Compound, Space group, System, Method, Remark, Result
amorphous In-Ga-Zn oxide (In:Ga:Zn = 3:1:1), -, "In atom (bonded to 5 O; 3.51 Å from the defect) at an O vacancy with one H 3.9 Å away (charge +1; as H on metal; the missing O was bonded to 1 In and 3 Zn; the metals nearest to the vacant site are Zn at 2.0 Å, Zn at 2.1 Å, Zn at 2.4 Å, In at 2.5 Å and In at 3.0 Å)", LAK on r2SCAN geometries, "such values missed their lab check, which had only other elements; a learned potential made the glass; the sign means little, as η is near 1", C_Q (e²qQ/h) of ¹¹⁵In 149 MHz
amorphous In-Ga mixed oxide with a molar In-to-Ga ratio of 1:5, -, "O atom (bonded to 3 Ga at 1.82 to 2.00 Å), defect-free, melt-quenched sample 4", HSE06 on r2SCAN geometries, such values missed their lab check; a learned potential made the glass, NQCC C_Q for ¹⁷O 5.04 MHz
the reaction Ru(CO)4* → Ru(CO)3* + CO* on Al-terminated RuAl(100) precovered with 13.0 H per nm², -, 1.07 nm² cell, rev-vdW-DF2, "this method missed its lab check on clean surfaces' barriers; the layer rearranges into a higher form than its reference, and a lower one may exist; it may split as it lands; the saddle has no imaginary mode on a rigid slab", "forward barrier E_a,fwd, referenced to the adsorbed reactant 0.09 eV"
elemental silicon (Si), "Fd-3m, no. 227", "30° Shockley partial dislocation with an Au interstitial, Burgers vector 1/6⟨112⟩, line along ⟨110⟩, glide plane (111), core structure: glide set, with its core atoms paired along the line, one defect per 15.4 Å of line", dielectric-dependent r2SCAN hybrid on r2SCAN geometries, the same calculation in r2SCAN missed its lab check, "dislocation binding energy of the defect with charge +1, positive if attractive 1.42 eV"
wurtzite GaN, P63mc, "P on N's site next to a vacancy of N, charge -1, Cs symmetry, local vibrational mode: the 2nd highest of 3, in a phonon gap", HSE06 at r2SCAN's lattice, "its lab check passed, but had no case like this", harm. freq. 438 1/cm
hydroxyl-covered alpha-Al2O3(0001) with 15.3 OH groups per square nanometer in bridging positions, -, "etch step *Al + *OH + HF(g) + HF(g) → *Al-F + HF(g) + H2O(g) (HF turning OH into H2O, with a second HF as the proton's relay), lateral cell area of 1.37 nm²", HSE06-D3(BJ)//r2SCAN+rVV10, not checked against measurements; a barrierless path may exist; a higher saddle may lie on the way; a lower path may exist; a surface atom is also pulled from its site; the saddle covers only a later part of the step; the saddle covers only part of the step, reverse activation barrier relative to the adsorbed products 0.55 eV
Mn diffusion along the symmetric tilt grain boundary of hcp Ru with boundary plane (10-11) and tilt axis [1-210], -, -, RPBE, the same calculation in r2SCAN missed its lab check, "Q = E_f + E_m along [1-210] (E_f = 0 if no defect must form) 3.71 eV; Q = E_f + E_m along [10-1-2] (E_f = 0 if no defect must form) 4.22 eV; activation energy in the easiest direction minus the bulk value -0.92 eV; segregation-corrected activation energy difference, Q_gb + E_seg − Q_bulk (easiest direction) -1.17 eV"
the gas-phase dissociation Si(OMe)3(Me-amd)⁺ → Si(OMe)2(Me-amd) + OCH3⁺ (rearranged), -, "Me-amd: N,N'-dimethylacetamidinato", ωB97M-V//ωB97X-D3(BJ), not checked against measurements, E_diss at 0 K 4.33 eV
a-La2Si2O7, -, "reaction La-O + NH3 → La-NH2 + H-O of one molecule with one La-O bond, for one 2.36 Å La–O bond chosen for its low-energy transition state, attacked La coordinated by 7 O, leaving O by 3 La, La–O–La angles 109° and 110° to that bond", r2SCAN+rVV10, "barely checked against measurements; a learned potential made the glass; other bonds change too; probably about 0.2 eV too low, to judge by coupled cluster on molecules; the search is unsure in glasses with a metal; the attacked bond doesn't fully break", transition state energy E_TS (referenced to the free gas and pristine glass) 0.23 eV; E_act with respect to the molecule's most favorable state next to the bond 0.25 eV
cubic zinc monosulfide, -, "substitutional lead impurity at the zinc site (PbZn), net spin moment: 0 μB for charge +2, 1 μB for charge +1", r²SCAN, such energies were too low in their lab check, "photon energy of vertical emission on electron capture at charge +2, if radiative 2.09 eV; vertical valence-band-to-defect transition energy, initial charge +2 0.62 eV"
"initially bare amorphous HfO2, with O replaced by 2 Cl at 7.5 per nm²", -, "recoil ejection of HfCl4 from the surface, recoil of 5.693 eV along the outward normal given to the entire HfCl4 group with the ligands it shares with neighbours, 2 Hf–Cl and 1 Cl–Hf surface bonds, Hf 1.39 Å beneath the top atom, cell area 1.19 nm², 0 K, one trajectory", r2SCAN molecular dynamics, a learned potential made the glass, surface-normal KE of HfCl4 at 29.04 fs 4.91 eV; surface-normal KE of HfCl4 at 59.04 fs 3.93 eV; surface-normal KE of HfCl4 at 95.04 fs 3.33 eV; surface-normal KE of HfCl4 at 131.04 fs 3.05 eV; surface-normal KE of HfCl4 at 167.04 fs 2.73 eV; surface-normal KE of HfCl4 at 206.04 fs 2.44 eV
monoclinic (P21/c) Hf0.5Zr0.5O2 with Pr on 12.5% of the cation sites and compensating vacancies on 3.12% of the O sites, -, "stress-free, one quasi-random Hf14Zr14Pr4O62 cell", HSE, not checked against measurements, mean high-frequency relative permittivity 4.30
4H-carborundum, -, "zinc at an interstitial site (Zn_i), 4H crystal, uncharged defect", r²SCAN, -, d(Zn–C) to the closest C atom 1.86 angstrom; Zn–C stretching force constant for the nearest C atom 16.6 eV/Å²; distance between Zn and its 2nd closest neighboring C atom 2.07 angstrom; bond-stretching force constant between zinc and its 2nd closest carbon atom 5.7 eV/Å²; d(Zn–Si) to the closest Si atom 2.10 angstrom; Zn–Si stretching force constant for the nearest Si atom 16.3 eV/Å²
atomic I adsorbed on Ni-terminated δ-Ni2Si(100) (axes b < a < c) precovered with 5.7 I per nm², -, 1.05 nm² cell, rev-vdW-DF2, -, "q_ads (Bader) -0.24 e; work function change upon adsorption, ΔΦ -0.17 eV; top harmonic vibrational frequency of the adsorbed species 119 1/cm"
amorphous In-Ga-Zn oxide (In:Ga:Zn = 1:4:1), -, "O atom (bonded to 1 In, 1 Ga and 1 Zn; 2.55 Å from the defect) at interstitial H (charge +1; as a hydroxyl; nearest metals Ga at 2.3 Å, Zn at 2.4 Å, Zn at 2.4 Å, Ga at 2.7 Å and Ga at 3.0 Å)", HSE06 on r2SCAN geometries, such values missed their lab check; a learned potential made the glass, NQCC C_Q for ¹⁷O 5.72 MHz
the reaction AlHCl2* → AlHCl* + Cl* on Al/Cu-terminated η2-CuAl(001) (axes b < c < a), -, -, rev-vdW-DF2, this method puts whole depositions too far uphill, ΔE_r (each adsorbed species calculated separately) 0.07 eV